First-principles data

film of Hf0.5Zr0.5O2 on SiO2-covered Si(001), Zr atom (bonded to 6 O at 2.01 to 2.34 Å; 2.2 Å from the defect's centre; 3.1 Å into the amorphous Hf0.5Zr0.5O2 from the SiO2/Hf0.5Zr0.5O2 interface nearest the channel's lower face) at an O vacancy (charge 0; 0.9 Å into the amorphous Hf0.5Zr0.5O2 from the SiO2/Hf0.5Zr0.5O2 interface nearest the channel's lower face) in a stack by hybrid DFT (HSE06) (remark: one small model of the interface) => IAO partial charge on Zr in the ground state 1.54 e